formula & system & theory & remark & change in adsorption energy from the clean surface (positive if weaker) [eV] \\
\hline
SiH3(ads) on Si-precovered Ir(111) with an Si areal density of 7.8 × 10^14 cm⁻² & A = 1.03 nm² & optB88-vdW//rev-vdW-DF2 & the same calculation in rev-vdW-DF2 missed its lab check on clean surfaces; an adsorbed state may be short-lived & 0.36 \\